Task: estimate the DFT-PBEsol result for Mo4Cr5 (space group I4/mmm).
Answer: formation energy 0.09 eV per atom

Q: What does LAK give for Mg$_3$PdGa (space group Pmmn, no. 59) (remark: doubtful: it includes the strain energy of another functional's geometry)?
A: The formation energy is -0.33 eV per atom.